First-principles data

orthorhombic Cd₃LaMg₂ in Amm2, No. 38; DFT (PBEsol) (remark: doubtful: the cell and its end members may not have kept one structure); formation energy referenced to the I4/mmm phases of MgLa₂ and MgCd₂: -103.1 meV per atom